alpha-quartz germanium oxide, arsenic on the oxygen site (As_O) by r²SCAN with HSE06 band edges (remark: not converged with the cell's size; an unsure finite-size correction; the host's gap may be too narrow; this method missed its lab check) → transition level above valence band (+5/+3) 1.63 eV, transition level below conduction band (+5/+3) 3.86 eV
an adatom of K on free-standing monolayer 1T-HfSe2 by r²SCAN+rVV10 (remark: a shallow level, mostly set by the cell's size; depends on the cell's size; such values missed their lab check) → transition level above valence band (+1/0) 0.76 eV, transition level below conduction band (+1/0) 0.19 eV, transition level relative to the vacuum level (+1/0) -5.13 eV
beta-trisilicon tetranitride, vacancy on the nitrogen sublattice paired with oxygen on the nitrogen site (V_N–O_N), N sites: CN = 3 to Si, d_avg = 1.73 Å, and CN = 3 to Si, d_avg = 1.74 Å, M = 1 μB (q = -1), 0 μB (q = -2) by r²SCAN (remark: this method missed its lab check) → transition level above valence band (-1/-2) 3.61 eV, transition level below conduction band (-1/-2) 1.38 eV
ordered Ga0.75Al0.25P in P-43m, No. 215, interstitial nitrogen atom (N_i), atomically ordered alloy by HSE (remark: a lower state may be missing; this method missed its lab check) → transition level above valence band (0/-1) 1.26 eV, transition level below conduction band (0/-1) 1.03 eV
interstitial Co inside the layer in free-standing monolayer InSe by rev-vdW-DF2 (remark: such values missed their lab check) → transition level above valence band (0/-1) 1.37 eV, transition level below conduction band (0/-1) 0.09 eV, transition level relative to the vacuum level (0/-1) -4.79 eV
Al7BN8 in Cm, No. 8, interstitial titanium atom (Ti_i), atomically ordered alloy by DD-RSH-CAM (remark: a lower state may be missing; the guest may have taken a host atom's site; less sure for a partly filled d or f shell; this method missed its lab check) → transition level above valence band (+4/+2) 1.96 eV, transition level below conduction band (+4/+2) 3.94 eV, transition level above valence band (+2/+1) 3.28 eV, transition level below conduction band (+2/+1) 2.61 eV, transition level above valence band (+1/0) 4.25 eV, transition level below conduction band (+1/0) 1.64 eV
wurtzite GaN in P63mc, As on N's site next to Ca on Ga's site, in its lowest form at each charge by r²SCAN (remark: its two charges lie on unlike sites or axes; not checked against measurements) → transition level above valence band (+1/0) 0.09 eV, pressure coefficient of the transition level's height above the valence band (+1/0) 4 meV/GPa, pressure coefficient of the transition level's depth below the conduction band (+1/0) 32 meV/GPa
cubic Y2O3 in Ia-3, Sc on Y's site, in its lowest form at each charge by HSEsol (remark: not checked against measurements) → transition level above valence band (0/-1) 5.49 eV, pressure coefficient of the transition level's height above the valence band (0/-1) 19 meV/GPa, pressure coefficient of the transition level's depth below the conduction band (0/-1) 7 meV/GPa
rhombohedral LaAlO3 in R-3c, interstitial N by r²SCAN with HSE06 band edges (remark: a lower state may be missing; r2SCAN misplaces the host's 4f levels; a charge may not be stable; the host's gap may be too narrow) → transition level above valence band (+2/+1) 1.75 eV, transition level below conduction band (+2/+1) 3.57 eV, transition level above valence band (+1/0) 1.75 eV, transition level below conduction band (+1/0) 3.57 eV
trigonal LN, rhodium on the niobium site (Rh_Nb) by HSE (remark: less sure for a partly filled d or f shell; a lower state may be missing; the host's gap is unsure) → transition level above valence band (-2/-3) 4.46 eV, transition level below conduction band (-2/-3) 0.67 eV
ordered Mg0.25Zn0.75Se in P-43m, No. 215, yttrium on the magnesium site (Y_Mg), atomically ordered alloy by r²SCAN with HSE06 band edges + a hydrogenic model with r²SCAN's band mass (remark: the host's gap may be too narrow; this method missed its lab check) → transition level above valence band (+1/0) 2.61 eV, transition level below conduction band (+1/0) 0.03 eV
monoclinic hafnium dioxide in P2_1/c, No. 14, niobium on the hafnium site paired with barium on the hafnium site (Nb_Hf–Ba_Hf), ground-state structure at each charge state q by DD-r²SCAN (remark: not checked against measurements) → transition level above valence band (-1/-2) 4.64 eV, pressure coefficient of the transition level's height above the valence band (-1/-2) 12 meV/GPa, pressure coefficient of the transition level's depth below the conduction band (-1/-2) -4 meV/GPa
gallium(III) arsenide (GaAs), vacancy on the arsenic sublattice paired with beryllium on the gallium site (V_As–Be_Ga), total spin moment of 0 μB in the +2 charge state and 1 μB in the +1 charge state by HSE (remark: one charge is never the lowest (negative U)) → transition level above valence band (+2/+1) 0.53 eV, transition level below conduction band (+2/+1) 0.82 eV
magnesium aluminum oxide spinel in Fd-3m, No. 227, cadmium on the aluminum site (Cd_Al) by HSE (remark: a lower state may be missing; the host's gap may be too narrow; not checked against measurements) → transition level above valence band (+1/0) 1.01 eV, transition level below conduction band (+1/0) 6.17 eV, transition level above valence band (0/-1) 1.58 eV, transition level below conduction band (0/-1) 5.60 eV
cristobalite-like GeSe2 in I-42d, Ir on Ge's site by r²SCAN+rVV10 with HSE06 band edges (remark: spin-orbit coupling matters here, and is left out; less sure for a partly filled d or f shell; a charge may not be stable) → transition level above valence band (-1/-2) 1.83 eV, transition level below conduction band (-1/-2) 0.54 eV, transition level above valence band (-2/-3) 1.98 eV, transition level below conduction band (-2/-3) 0.40 eV
monoclinic zirconium oxide in P2_1/c, No. 14, interstitial nitrogen atom (N_i), total spin moment of 1 μB in the -2 charge state and 0 μB in the -3 charge state by DD-r²SCAN (remark: one charge is never the lowest (negative U)) → transition level above valence band (-2/-3) 3.36 eV, transition level below conduction band (-2/-3) 2.65 eV
oxygen interstitial (O_i) in a-In-Ga-Zn-O with In:Ga:Zn = 1:1:2, site hosting a peroxide anion at net defect charge 0, cation–O distances 1.89 and 1.97 Å (both Ga) for one atom, 2.10 Å (Zn) and 2.14 Å (In) for the other by HSE06 (relaxed in HSE06) (remark: a learned potential made the glass; not checked against measurements, and a related check on crystals missed; one site in one model; includes a lasting rearrangement of the glass) → transition level above valence band (0/-2) 1.36 eV
LiNbO3-type lithium metatantalate, iron on the lithium site (Fe_Li) by DD-RSH-CAM (remark: less sure for a partly filled d or f shell; a charge may not be stable; this method missed its lab check) → transition level above valence band (+4/+3) 1.12 eV, transition level below conduction band (+4/+3) 5.42 eV, transition level above valence band (+3/+2) 1.18 eV, transition level below conduction band (+3/+2) 5.37 eV, transition level above valence band (+1/0) 6.08 eV, transition level below conduction band (+1/0) 0.46 eV
Ag interstitial in a-Ta2O5, average of the lowest-energy sites of the cells by PBEsol on r²SCAN geometries (remark: not checked against measurements; a learned potential made the glass) → transition level above valence band (+2/+1) 0.46 eV
Ge4Se3S in P-1, triclinic, gadolinium on the germanium site, ordered alloy, Wyckoff 2i, site coordination 1 S + 2 Se, d_avg = 2.53 Å by HSE06 + a hydrogenic model with r²SCAN's band mass (remark: this method missed its lab check; 4f levels left out) → transition level above valence band (+1/0) 1.45 eV, transition level below conduction band (+1/0) 0.01 eV
C in Fd-3m, O on C's site next to a vacancy of C, net spin 0 μB at charge +2 and 1 μB at charge +1 by HISS (remark: may be a broken-symmetry spin state; this method missed its lab check) → transition level above valence band (+2/+1) 0.16 eV, transition level below conduction band (+2/+1) 5.86 eV
isolated Ge atom dissolved in a-SiOC (9% C, no H), average of the lowest-energy sites of the cells by r²SCAN+rVV10 on r²SCAN geometries (remark: not checked against measurements; the glass is a bond-switching model; a charge between them is left out, as it didn't stay on the guest) → transition level above valence band (+2/0) 1.95 eV
ordered In0.5Al0.5P in P-4m2, No. 115, interstitial magnesium atom (Mg_i) by r²SCAN with HSE06 band edges (remark: a lower state may be missing; the guest may have taken a host atom's site) → transition level above valence band (+2/0) 1.96 eV, transition level below conduction band (+2/0) 0.31 eV
YAG (yttrium aluminum garnet) in Ia-3d, No. 230, vanadium on the aluminum site, substitutional site 16a, coordination number 6 with O ligands, mean bond length at the site 1.92 Å by DD-RSH-CAM (remark: less sure for a partly filled d or f shell; the host's gap may be too wide; this method missed its lab check) → transition level above valence band (+2/+1) 1.56 eV, transition level below conduction band (+2/+1) 6.52 eV, transition level above valence band (+1/0) 3.31 eV, transition level below conduction band (+1/0) 4.77 eV, transition level above valence band (0/-1) 6.18 eV, transition level below conduction band (0/-1) 1.90 eV
4H-carborundum in P6_3mc, No. 186, interstitial fluorine atom paired with a carbon-on-silicon antisite defect (F_i–C_Si), hexagonal Si site, spin moment 1 μB in charge state 0 and 0 μB in charge state -1, metastable in charge state -1 by DD-r²SCAN (remark: one charge is never the lowest (negative U); the pair isn't bound at some charges) → transition level above valence band (0/-1) 3.07 eV, transition level below conduction band (0/-1) 0.43 eV
c-boron monoarsenide, vacancy on the boron sublattice paired with carbon on the arsenic site (V_B–C_As), ground-state structure at each charge state q by HSE (remark: the spin is unsure; not checked against measurements) → transition level above valence band (0/-1) 0.62 eV, pressure coefficient of the transition level's height above the valence band (0/-1) 2 meV/GPa, pressure coefficient of the transition level's depth below the conduction band (0/-1) -8 meV/GPa
theta-aluminium oxide, vacancy on the oxygen sublattice (V_O), on O bonded to 3 Al at 1.83 Å on average, magnetization 0 μB per cell at charge +2 and 1 μB per cell at charge +1 by DD-r²SCAN (remark: one charge is never the lowest (negative U)) → transition level above valence band (+2/+1) 4.75 eV, transition level below conduction band (+2/+1) 3.90 eV
cadmium(II) telluride (CdTe), vacancy on the tellurium sublattice (V_Te), ground-state structure at each charge state q by DD-r²SCAN (remark: not checked against measurements) → transition level above valence band (+2/0) 1.16 eV, pressure coefficient of the transition level's height above the valence band (+2/0) -189 meV/GPa, pressure coefficient of the transition level's depth below the conduction band (+2/0) 273 meV/GPa
rutile stannic oxide in P4_2/mnm, No. 136, vanadium on the tin site, ground-state structure at each charge state q by HSE (remark: not checked against measurements) → transition level above valence band (0/-1) 2.79 eV, pressure coefficient of the transition level's height above the valence band (0/-1) 30 meV/GPa, pressure coefficient of the transition level's depth below the conduction band (0/-1) 25 meV/GPa
wurtzite beryllia, vacancy on the beryllium sublattice paired with fluorine on the oxygen site (V_Be–F_O), ground-state structure at each charge state q by HSE (remark: not checked against measurements) → transition level above valence band (0/-1) 1.81 eV, pressure coefficient of the transition level's height above the valence band (0/-1) 5 meV/GPa, pressure coefficient of the transition level's depth below the conduction band (0/-1) 45 meV/GPa
aluminium nitride (AlN), gallium on the aluminum site paired with carbon on the nitrogen site (Ga_Al–C_N), ground-state structure at each charge state q by HSE (remark: its two charges lie on unlike sites or axes; not checked against measurements) → transition level above valence band (0/-1) 1.65 eV, pressure coefficient of the transition level's height above the valence band (0/-1) 4 meV/GPa, pressure coefficient of the transition level's depth below the conduction band (0/-1) 40 meV/GPa
cubic lanthanum(III) oxide in Ia-3, No. 206, interstitial chlorine atom (Cl_i) by DD-RSH-CAM (remark: a lower state may be missing; r2SCAN misplaces the host's 4f levels; the host's gap may be too wide; the guest may have taken a host atom's site; this method missed its lab check) → transition level above valence band (+1/0) 1.93 eV, transition level below conduction band (+1/0) 4.28 eV, transition level above valence band (0/-1) 2.33 eV, transition level below conduction band (0/-1) 3.89 eV